orthorhombic V2WGe2Si4 (C222) was studied in BLYP, where its N(E) within ~0.2 eV of EF equals 0.427 states/eV per atom. Within vdW-DF-C09, tetragonal Pd-Ga compound Pd3Ga2 (I4/mmm) (remark: doubtful: it includes the strain energy of another functional's geometry) is found to have a formation energy from the elements of -0.56 eV/atom. NiMgZn5 (P4/mmm) was studied in HSE06, where its computed band gap equals 0.00 eV. monoclinic AlIn2BNP3 (Cm) was studied in SCAN0 (remark: doubtful: it includes the strain energy of another functional's geometry), where its formation energy referenced to the Cm phases of Al3BNP3 and In3BNP3 equals -46.75 meV per atom.